DFT results

Task: estimate the r2SCAN result for the interface between largely disordered Hf3Ir and ZrO2, with 4.5 O/nm² at the interface (remark: a learned potential made the glass).
Answer: work function of the parted electrode 4.176 eV

Q: What does r2SCAN give for the interface between Sn3Pt and ZrO2 (remark: a learned potential made the glass)?
A: The work function of the parted electrode is 4.265 eV and the unrelaxed work of separation is 0.445 J/m².

Q: What does r2SCAN give for the interface between largely disordered LuY and ZrO2 (remark: a learned potential made the glass)?
A: The work function of the parted electrode is 3.074 eV and the unrelaxed work of separation is 5.202 J/m².

Task: estimate the r2SCAN result for the interface between crystalline Ta3Mo and HfO2, with 7 O/nm² at the interface (remark: a learned potential made the glass).
Answer: work function of the parted electrode 5.313 eV and unrelaxed work of separation 3.308 J/m²

Q: What does r2SCAN give for the interface between crystalline Mo3Nb and Al2O3, with 2 O/nm² at the interface (remark: a learned potential made the glass)?
A: The work function of the parted electrode is 4.711 eV and the unrelaxed work of separation is 2.319 J/m².

Task: estimate the r2SCAN result for crystalline TaVN2 on amorphous HfSiO4 (remark: a learned potential made the glass).
Answer: work function of the parted electrode 2.961 eV and unrelaxed work of separation 1.503 J/m²

Q: What does r2SCAN give for the interface between crystalline Al and HfO2, with 2 O/nm² at the interface (remark: a learned potential made the glass)?
A: The work function of the parted electrode is 4.395 eV and the unrelaxed work of separation is 2.860 J/m².

Task: estimate the r2SCAN result for SnW on amorphous Al2O3 (remark: a learned potential made the glass).
Answer: work function of the parted electrode 4.394 eV and unrelaxed work of separation 0.320 J/m²

Task: estimate the r2SCAN result for CrIr on amorphous Al2O3 (remark: a learned potential made the glass).
Answer: work function of the parted electrode 4.492 eV and unrelaxed work of separation 2.052 J/m²

Q: What does r2SCAN give for the interface between Bi3Ir and HfO2 (remark: a learned potential made the glass)?
A: The work function of the parted electrode is 3.944 eV and the unrelaxed work of separation is 0.184 J/m².

Task: estimate the r2SCAN result for BiTi on amorphous HfO2 (remark: a learned potential made the glass).
Answer: work function of the parted electrode 3.786 eV and unrelaxed work of separation 1.134 J/m²

Task: estimate the r2SCAN result for the interface between Mo3Ca and HfO2 (remark: a learned potential made the glass).
Answer: work function of the parted electrode 2.842 eV and unrelaxed work of separation 2.627 J/m²

Task: estimate the r2SCAN result for the interface between crystalline Nb3Cd and ZrO2, with 4.5 O/nm² at the interface (remark: a learned potential made the glass).
Answer: work function of the parted electrode 4.501 eV and unrelaxed work of separation 2.649 J/m²

Q: What does r2SCAN give for the interface between Rh3Nb and HfSiO4 (remark: a learned potential made the glass)?
A: The work function of the parted electrode is 4.269 eV and the unrelaxed work of separation is 1.330 J/m².

Q: What does r2SCAN give for the interface between Fe3Sc and ZrO2 (remark: a learned potential made the glass)?
A: The work function of the parted electrode is 3.222 eV and the unrelaxed work of separation is 4.014 J/m².

Task: estimate the r2SCAN result for the interface between crystalline Pt3Ni and ZrO2, with 4.5 O/nm² at the interface (remark: a learned potential made the glass).
Answer: work function of the parted electrode 6.396 eV and unrelaxed work of separation 1.899 J/m²

Task: estimate the r2SCAN result for the interface between largely disordered Hf3Pt and ZrO2 (remark: a learned potential made the glass).
Answer: work function of the parted electrode 3.644 eV and unrelaxed work of separation 4.575 J/m²

Task: estimate the r2SCAN result for the interface between PdV and ZrO2 (remark: a learned potential made the glass).
Answer: work function of the parted electrode 4.240 eV and unrelaxed work of separation 2.117 J/m²

Task: estimate the r2SCAN result for the interface between NbRe and HfO2 (remark: a learned potential made the glass).
Answer: work function of the parted electrode 3.766 eV and unrelaxed work of separation 2.987 J/m²

Q: What does r2SCAN give for Cd3Y on amorphous Al2O3 (remark: a learned potential made the glass)?
A: The work function of the parted electrode is 3.213 eV and the unrelaxed work of separation is 1.603 J/m².

Q: What does r2SCAN give for the interface between largely disordered HfIr and HfO2, with 7 O/nm² at the interface (remark: a learned potential made the glass)?
A: The work function of the parted electrode is 4.658 eV.

Q: What does r2SCAN give for Mo3Ru on amorphous HfSiO4 (remark: a learned potential made the glass)?
A: The work function of the parted electrode is 4.017 eV and the unrelaxed work of separation is 1.528 J/m².

Q: What does r2SCAN give for PtSi on amorphous Al2O3 (remark: a learned potential made the glass)?
A: The work function of the parted electrode is 4.866 eV and the unrelaxed work of separation is 1.491 J/m².

Task: estimate the r2SCAN result for largely disordered Zr3Ni on amorphous ZrO2 with 4.5 O/nm² between them (remark: a learned potential made the glass).
Answer: work function of the parted electrode 3.485 eV